Simulation summary

Crystal & Space group & Functional & Result \\
\hline
FeIrZn & Imm2 & r2SCAN & Fe magnetic moment 3.21 μB; Ir magnetic moment 0.60 μB \\
VPt7 & I4/mmm & r2SCAN & V magnetic moment 1.41 μB \\
Y2TiMnSi2 & P-4m2 & r2SCAN & Y magnetic moment -0.23 μB; Ti magnetic moment -0.97 μB; Mn magnetic moment 3.43 μB \\
C8H11ClCoN3O5P & C2/m & r2SCAN+rVV10 & Co magnetic moment 2.56 μB; Cl magnetic moment 0.10 μB \\
TlPb2PuBr8 & P2/m & r2SCAN+U & Pu magnetic moment 4.81 μB \\
Ti3Au4In & P4/mmm & r2SCAN & Au magnetic moment 0.04 μB \\
CoMn2Ti2S8 & C2/m & r2SCAN & Co magnetic moment 1.54 μB; Mn magnetic moment 3.50 μB; Ti magnetic moment 0.12 μB \\
Fe3Co2Ir & Cmmm & r2SCAN & Ir magnetic moment 0.88 μB \\
Cs2NiPuO6 & C2/m & r2SCAN+U & Pu magnetic moment 1.26 μB \\
NiRh2Pt6 & C2/m & r2SCAN & Ni magnetic moment 1.11 μB; Rh magnetic moment 0.85 μB \\
Ta4Cr3Fe & Pmmm & r2SCAN & Fe magnetic moment -0.80 μB \\
RhPt9In2 & P4/mmm & r2SCAN & Rh magnetic moment 1.11 μB \\